First-principles data

formula  space group  theory  r2SCAN gap without SOC [eV]
LiSb4F13  I-4, No. 82  DFT (r2SCAN)  5.25